When Pb2MgSnCl8 [P2/m] is calculated with r2SCAN shifted to the HSE06 gap+SOC, the n∞ is 2.04, the high-frequency dielectric constant ε∞ is 4.15, the RI at 589 nm is 2.13, the long-wavelength Δn is 0.046, the birefringence (λ = 589 nm) is 0.042 and the reciprocal dispersive power is 15.
When cubic sodium calcium technetium hydride NaCa₂TcH₆ [No. 225] is calculated with r2SCAN shifted to the HSE06 gap, the n∞ is 2.20, the high-frequency dielectric constant ε∞ is 4.86, the RI at 589 nm is 2.31, the reciprocal dispersive power is 15, the optical absorption edge at 1 μm⁻¹ (direct transitions only) is 3.47 eV and the calculated E_onset − Eg is 0.42 eV.
We ran r2SCAN shifted to the HSE06 gap on monoclinic lithium barium neptunium sulfide Li₂Ba₂NpS₅ [No. 12] and found that its n∞ is 2.21, its high-frequency dielectric constant ε∞ is 4.86, its RI at 589 nm is 2.31, its long-wavelength Δn is 0.141, its birefringence (λ = 589 nm) is 0.170 and its optical absorption edge at 1 μm⁻¹ (direct transitions only) is 2.75 eV.
We ran r2SCAN shifted to the HSE06 gap on triclinic HO₁₀P₃PrRb [No. 2] and found that its n∞ is 1.60, its high-frequency dielectric constant ε∞ is 2.56, its RI at 589 nm is 1.61, its long-wavelength Δn is 0.022, its birefringence (λ = 589 nm) is 0.022 and its reciprocal dispersive power is 75.
When monoclinic silver cadmium indium sulfide AgCd₂InS₄ [No. 8] is calculated with r2SCAN+rVV10 shifted to the HSE06 gap, the n∞ is 2.40, the high-frequency dielectric constant ε∞ is 5.77, the RI at 589 nm is 2.50, the long-wavelength Δn is 0.021, the birefringence (λ = 589 nm) is 0.200 and the optical absorption edge at 1 μm⁻¹ (direct transitions only) is 1.38 eV.
When triclinic C₁₇H₁₅N₂O₃P [No. 2] is calculated with r2SCAN+rVV10 shifted to the HSE06 gap, the n∞ is 1.79, the high-frequency dielectric constant ε∞ is 3.20, the RI at 589 nm is 1.84, the long-wavelength Δn is 0.222, the birefringence (λ = 589 nm) is 0.241 and the reciprocal dispersive power is 22.
When tetragonal strontium magnesium bismuth hydride SrMgBiH [No. 129] is calculated with r2SCAN shifted to the HSE06 gap, the n∞ is 3.05, the high-frequency dielectric constant ε∞ is 9.30, the RI at 589 nm is 3.72, the long-wavelength Δn is 0.099, the birefringence (λ = 589 nm) is 0.170 and the optical absorption edge at 1 μm⁻¹ (direct transitions only) is 1.93 eV.
When monoclinic C₁₀H₁₆O₃ [No. 4] is calculated with r2SCAN+rVV10 shifted to the HSE06 gap, the n∞ is 1.57, the high-frequency dielectric constant ε∞ is 2.45, the RI at 589 nm is 1.58, the long-wavelength Δn is 0.050, the birefringence (λ = 589 nm) is 0.053 and the reciprocal dispersive power is 68.